Simulation summary

Calculations on LiScS2 [P-3m1] with HSE06 yield a calculated minimum vertical gap between the valence and conduction bands of 3.50 eV.

With r2SCAN+D4, we obtain for ordered Ag2I0.5Cl2.5 [C2/m] a ΔHf of -0.57 eV/atom.

With r2SCAN, we obtain for TiAlB4 [Immm] a ΔHf of -0.54 eV/atom.

With r2SCAN, we obtain for KCuAu2S2 [P21/m] a magnetization M of 0.00 μB/atom.

Calculations on LiAc2O2(PO4) [P2/c] with r2SCAN+rVV10 yield a V/N of 14.4 A^3/atom.

Calculations on LaYO2Te [P4/nmm] with r2SCAN yield a volumetric mass density of 6.18 g/cm^3, a signed distance to the hull of all other phases (positive above) of 16 meV per atom and a cohesive energy of the solid of 6.46 eV/atom.

With r2SCAN+rVV10, at 0 K, by one route, we obtain for MgZnSbN3 [P21] a spontaneous polarisation of 113.1 μC/cm2.

Calculations on LuCBr [C2/m] with r2SCAN+rVV10, for the best-conducting or the mean polarisation yield a lowest plasmon energy ħω_p (highest-conductivity or averaged polarization) of 2.64 eV.